Formula; System; Theory; Remark; Local p-channel spin population (PAW-sphere projection) [electrons]
alpha-quartz O2Si; Cu at an interstitial site, charge 0, spin 1/2, about C2 symmetry, nucleus: O with 2 Si at 1.62 Å, 4.57 Å from the atom with the most spin, mean of 2 alike; HSE06 hybrid DFT; this charge is never the stable one; 0.004